Computed values

| crystal | space group | case | functional | remark | result |
|---|---|---|---|---|---|
| FeMnBr₄ | - | sheet, +4% uniaxial strain in its plane, at right angles to a shortest lattice vector, other dimensions held | RPBE | - | DOS at E_F 0.843 states/eV per atom; DOS spin polarization near E_F -100 %; maximum site-projected spin moment 4.369 Bohr magnetons |
| Bi₂PS₃ | P-3m1, trigonal | at 1 GPa | DFT (LDA) | doubtful | DOS at E_F 0.498 states/eV per atom |
| fcc columbium | - | - | revPBE | - | DOS at E_F 1.515 states/eV per atom; average band velocity magnitude at E_F 4.917 10⁵ m/s |
| fluorite-type nickel disilicide | - | +3% biaxial strain in the (111) plane | DFT-PBEsol | - | DOS at E_F 0.320 states/eV per atom; average band velocity magnitude at E_F 6.469 10⁵ m/s; mean in-plane stress σ_∥ (positive = tensile) 7.769 GPa |